DFT results

Calculations on SnTe (space group Pnma) with rev-vdW-DF2 yield a density of 6.38 g/cc and a signed distance to the hull of all other phases (positive above) of 26 meV atom⁻¹. Measurements on SnTe (Fm-3m) find a density of 6.45 g/cm³ (298 K).
With r²SCAN, we obtain for the strontium platinum oxide SrPtO3 (space group #63) a net spin moment of 0.00 Bohr magnetons per atom.
Calculations on the potassium calcium arsenide KCaAs (space group #194) with HSE06 yield a theoretical energy band gap of 1.49 eV.
With r2SCAN+rVV10, we obtain for CaBiO2I (space group #107) a volume per atom of 21.0 Å3/atom.